DFT results

hybrid DFT (HSE06) run on wurtzite AlN, Zr–Zr complex (Zr_Al–Zr_Al), charge -1, spin 1/2, about Cs symmetry, nucleus: Al with 4 N at 1.87 to 1.89 Å, 2.82 Å from the atom with the most spin, mean of 2 alike (remark: the isotropic part lacks core polarization) finished: isotropic ²⁷Al HFCC = 1.00 MHz, ²⁷Al dipolar hyperfine coupling b (A∥ = a_iso + 2b) = 1.91 MHz
hybrid DFT (HSE06) run on θ-Al2O3 in C2/m, vacancy of Al next to a vacancy of O, charge -2, spin 1/2, on the Al site with 4 O at a mean 1.77 Å and the O site with 3 Al at a mean 1.83 Å, about Cs symmetry, nucleus: Al with 6 O at 1.81 to 2.08 Å, part of the defect, 7.56 Å from the atom with the most spin (remark: the isotropic part lacks core polarization) finished: isotropic ²⁷Al HFCC = 0.36 MHz, ²⁷Al dipolar hyperfine coupling b (A∥ = a_iso + 2b) = 0.05 MHz
hybrid DFT (HSE06) run on 4H-SiC, Al–Al complex (Al_Si–Al_Si), 4H polytype, charge -1, spin 1/2, on the hexagonal site of Si and the hexagonal site of Si, about Cs symmetry, nucleus: Al with 4 C at 1.96 to 2.01 Å, part of the defect, 2.0 Å from the atom with the most spin, mean of 2 alike (remark: the isotropic part lacks core polarization) finished: isotropic ²⁷Al HFCC = -34.2 MHz, ²⁷Al dipolar hyperfine coupling b (A∥ = a_iso + 2b) = 9.18 MHz